According to r2SCAN+rVV10, the sodium cerium selenide NaCeSe₂ in R-3m (remark: the magnetic order is undecided) has a net moment of 0.2 μB/atom.

At the r2SCAN level, the silver magnesium aluminum sulfide AgMg₂AlS₄ in I-42m shows a net moment of 0.0 μB/atom.